{"compound": "Pt3Si on amorphous Al2O3", "method": "r2SCAN", "remark": "a learned potential made the glass; this method failed a lab check: effective work function on HfO₂", "metal gate effective work function [eV]": 5.052}
{"compound": "a-SiO2 covered by AlTa", "method": "r2SCAN", "remark": "a learned potential made the glass", "metal gate effective work function [eV]": 4.002, "vacuum work function of the separated metal slab [eV]": 4.243, "work of adhesion W_ad for rigid separation [J/m^2]": 0.945}
{"compound": "a-Al2O3 covered by crystalline Ta3HfN4, with 7 interfacial O atoms per nm²", "method": "r2SCAN", "remark": "a learned potential made the glass; this method failed its lab check", "metal gate effective work function [eV]": 5.220}
{"compound": "a-HfO2 covered by Ru3Ga", "method": "r2SCAN", "remark": "a learned potential made the glass; this method failed a lab check: effective work function on HfO₂", "metal gate effective work function [eV]": 4.322}
{"compound": "a-HfSiO4 covered by largely disordered Mg3Ti, with 4.5 interfacial O atoms per nm²", "method": "r2SCAN", "remark": "a learned potential made the glass; this method failed its lab check", "metal gate effective work function [eV]": 3.720}
{"compound": "Zn3Al on amorphous HfO2", "method": "r2SCAN", "remark": "a learned potential made the glass; this method failed a lab check: effective work function on HfO₂", "metal gate effective work function [eV]": 3.681}
{"compound": "a-SiO2 covered by Co3Rh", "method": "r2SCAN", "remark": "a learned potential made the glass", "metal gate effective work function [eV]": 4.327, "vacuum work function of the separated metal slab [eV]": 4.459, "work of adhesion W_ad for rigid separation [J/m^2]": 0.941}
{"compound": "a-HfSiO4 covered by crystalline Nb3TaC4, with 7 interfacial O atoms per nm²", "method": "r2SCAN", "remark": "a learned potential made the glass; this method failed its lab check", "metal gate effective work function [eV]": 4.569}
{"compound": "a-HfO2 covered by crystalline Au3Ta", "method": "r2SCAN", "remark": "a learned potential made the glass; this method failed its lab check", "metal gate effective work function [eV]": 4.404}
{"compound": "a-HfO2 covered by crystalline chromium, with 2 interfacial O atoms per nm²", "method": "r2SCAN", "remark": "a learned potential made the glass; this method failed its lab check", "metal gate effective work function [eV]": 4.191}
{"compound": "a-SiO2 covered by Re3Fe", "method": "r2SCAN", "remark": "a learned potential made the glass", "metal gate effective work function [eV]": 4.362, "vacuum work function of the separated metal slab [eV]": 4.529}
{"compound": "a-SiO2 covered by Mo3Cu", "method": "r2SCAN", "remark": "a learned potential made the glass", "metal gate effective work function [eV]": 3.887, "vacuum work function of the separated metal slab [eV]": 4.128, "work of adhesion W_ad for rigid separation [J/m^2]": 1.101}
{"compound": "NiRu on amorphous ZrO2", "method": "r2SCAN", "remark": "a learned potential made the glass; this method failed a lab check: effective work function on HfO₂", "metal gate effective work function [eV]": 4.424}
{"compound": "a-ZrO2 covered by largely disordered Pb3Be, with 7 interfacial O atoms per nm²", "method": "r2SCAN", "remark": "a learned potential made the glass; this method failed its lab check", "metal gate effective work function [eV]": 4.587}
{"compound": "a-Al2O3 covered by crystalline NiRe, with 4.5 interfacial O atoms per nm²", "method": "r2SCAN", "remark": "a learned potential made the glass; this method failed its lab check", "metal gate effective work function [eV]": 5.305}
{"compound": "a-ZrO2 covered by crystalline RuV, with 4.5 interfacial O atoms per nm²", "method": "r2SCAN", "remark": "a learned potential made the glass; this method failed its lab check", "metal gate effective work function [eV]": 4.291}
{"compound": "a-HfSiO4 covered by NiTa", "method": "r2SCAN", "remark": "a learned potential made the glass; this method failed a lab check: effective work function on HfO₂", "metal gate effective work function [eV]": 4.291}
{"compound": "largely disordered Ca3Ni on amorphous HfO2 with 4.5 O/nm² between them", "method": "r2SCAN", "remark": "a learned potential made the glass; this method failed its lab check", "metal gate effective work function [eV]": 3.284}
{"compound": "a-HfSiO4 covered by crystalline TaWN2, with 7 interfacial O atoms per nm²", "method": "r2SCAN", "remark": "a learned potential made the glass; this method failed its lab check", "metal gate effective work function [eV]": 5.633}
{"compound": "a-ZrO2 covered by largely disordered MgRe, with 2 interfacial O atoms per nm²", "method": "r2SCAN", "remark": "a learned potential made the glass; this method failed its lab check", "metal gate effective work function [eV]": 3.487}
{"compound": "crystalline Ta3AlC4 on amorphous Al2O3 with 7 O/nm² between them", "method": "r2SCAN", "remark": "a learned potential made the glass; this method failed its lab check", "metal gate effective work function [eV]": 4.270}
{"compound": "largely disordered Lu3Nb on amorphous Al2O3 with 7 O/nm² between them", "method": "r2SCAN", "remark": "a learned potential made the glass; this method failed its lab check", "metal gate effective work function [eV]": 3.081}
{"compound": "a-ZrO2 covered by Tc3Mo", "method": "r2SCAN", "remark": "a learned potential made the glass; this method failed a lab check: effective work function on HfO₂", "metal gate effective work function [eV]": 4.148}
{"compound": "Ir3Zn on amorphous HfSiO4", "method": "r2SCAN", "remark": "a learned potential made the glass; this method failed a lab check: effective work function on HfO₂", "metal gate effective work function [eV]": 4.720}